Simulation summary

Calculations on an adlayer of atomic Cu on Al/Cu-terminated θ-CuAl2(101) (simulation cell of 1.41 nm² in the surface plane) with optB88-vdW//rev-vdW-DF2 (remark: not checked against measurements; the surface itself rearranges; may be far too high, as forms that rebuild the surface were set aside) yield a mean formation energy per adsorbate at 8.5 per nm², against Cu(s) of -0.03 eV.
With RPBE//rev-vdW-DF2, we obtain for an adlayer of acac on Al/Ru-terminated RuAl(110) (1.01 nm² cell, acac: acetylacetonate) (remark: not checked against measurements) a ΔEf per adsorbate at θ = 1.0 nm⁻² (ref. CH4(g), H2O(g), H2(g)) of 5.93 eV, a ΔEf per adsorbate at θ = 2.0 nm⁻² (ref. CH4(g), H2O(g), H2(g)) of 6.09 eV, a ΔEf per adsorbate at θ = 3.0 nm⁻² (ref. CH4(g), H2O(g), H2(g)) of 6.47 eV and a ΔEf per adsorbate at θ = 3.9 nm⁻² (ref. CH4(g), H2O(g), H2(g)) of 7.10 eV.
Calculations on an adlayer of acac on Ir(100) (1.86 nm² cell, acac: acetylacetonate) with optB88-vdW//rev-vdW-DF2 (remark: not checked against measurements) yield a ΔEf per adsorbate at θ = 4.3 nm⁻² (ref. CH4(g), H2O(g), H2(g)) of 4.54 eV.
With RPBE//rev-vdW-DF2, we obtain for NH2/Rh(100) (simulation cell of 1.16 nm² in the surface plane) an average formation energy per adsorbate at a coverage of 0.9 nm⁻², relative to gas-phase NH3 and H2 of -0.26 eV, an average formation energy per adsorbate at a coverage of 3.4 nm⁻², relative to gas-phase NH3 and H2 of -0.21 eV, an average formation energy per adsorbate at a coverage of 5.2 nm⁻², relative to gas-phase NH3 and H2 of -0.16 eV, an average formation energy per adsorbate at a coverage of 6.9 nm⁻², relative to gas-phase NH3 and H2 of -0.12 eV, an average formation energy per adsorbate at a coverage of 8.6 nm⁻², relative to gas-phase NH3 and H2 of 0.09 eV and an average formation energy per adsorbate at a coverage of 10.3 nm⁻², relative to gas-phase NH3 and H2 of 0.27 eV.
Calculations on CH3C adlayer on Al-terminated NiAl(100) (simulation cell of 1.0 nm² in the surface plane) with r²SCAN+rVV10//rev-vdW-DF2 (remark: not checked against measurements; a forced packing, past saturation) yield an average formation energy per adsorbate at a coverage of 12.1 nm⁻², relative to gas-phase CH4 and H2 of 3.38 eV.
With RPBE//rev-vdW-DF2, we obtain for an adlayer of NH2 on aluminum-terminated ZrAl3(110) with the D0₂₃ structure (simulation cell of 1.47 nm² in the surface plane) (remark: not checked against measurements) an average formation energy per adsorbate at a coverage of 0.7 nm⁻², relative to gas-phase NH3 and H2 of -1.15 eV, an average formation energy per adsorbate at a coverage of 2.0 nm⁻², relative to gas-phase NH3 and H2 of -1.12 eV, an average formation energy per adsorbate at a coverage of 4.1 nm⁻², relative to gas-phase NH3 and H2 of -0.80 eV and an average formation energy per adsorbate at a coverage of 6.1 nm⁻², relative to gas-phase NH3 and H2 of -0.59 eV.
With RPBE//rev-vdW-DF2, we obtain for an adlayer of atomic Cl on Al-terminated Ni2Al3(10-11) (1.21 nm² cell) (remark: not checked against measurements; the surface itself rearranges; at best metastable in rev-vdW-DF2; may be far too high, as forms that rebuild the surface were set aside) an average formation energy per adsorbed species at 12.4 per square nanometre, relative to Cl2 in the gas phase of -1.46 eV.
Calculations on an adlayer of Me-amd on Al/Cu-terminated η2-CuAl(001) (axes b < c < a) (1.48 nm² cell, Me-amd: N,N'-dimethylacetamidinate) with r²SCAN+rVV10//rev-vdW-DF2 (remark: not checked against measurements) yield a ΔEf per adsorbate at θ = 0.7 nm⁻² (ref. CH4(g), NH3(g), H2(g)) of 2.58 eV, a ΔEf per adsorbate at θ = 1.4 nm⁻² (ref. CH4(g), NH3(g), H2(g)) of 2.63 eV, a ΔEf per adsorbate at θ = 2.0 nm⁻² (ref. CH4(g), NH3(g), H2(g)) of 2.71 eV, a ΔEf per adsorbate at θ = 2.7 nm⁻² (ref. CH4(g), NH3(g), H2(g)) of 2.77 eV and a ΔEf per adsorbate at θ = 3.4 nm⁻² (ref. CH4(g), NH3(g), H2(g)) of 3.07 eV.